Simulation summary

Crystal; Space group; Functional; V atomic magnetic moment μ(V) [μ_B]
Cs5V2Cl12; P-1; r2SCAN+U+rVV10; 1.41